DFT results

Calculations on thortveitite-type In2Ge2O7 (C2/m) with an optimally tuned hybrid (PBE-based) yield a tuned fraction of short-range exact exchange of 31.5 % and a spread of the Wannier function used for tuning of 0.88 Å².